DFT results

Formula	Case	Theory	Remark	Harmonic frequency [cm⁻¹]
α-cristobalite SiO2(101) with 4.9 single silanols per nm²	band of the Si-O stretch of O bonded to Hf and Si (one mode per cell) at the reacting site after the step Hf-O-H* + GaMe3 → Hf-O-GaMe2* + CH4 (earlier: HfCl4 binds at O-H and loses Cl as HCl, then H2O replaces the grafted group's Cl with OH, releasing HCl (three times)), 1.6 nm² cell	rev-vdW-DF2	such values missed their lab check in r2SCAN+rVV10; the product may have lower forms	1003
amorphous HfO₂ with a surface OH density of 6.7 nm⁻²	band of the bend of OH bonded to two Hf (the highest in wavenumber of 5 such; one mode per cell) at the reacting site after the step O-H* + O-HfCl3* → (O)2HfCl2* + HCl (earlier: HfCl4 binds at O-H and loses Cl as HCl), cell area 1.2 nm²	rev-vdW-DF2	such values missed their lab check in r2SCAN+rVV10; one small patch, and a learned potential made the glass; the product may have lower forms	928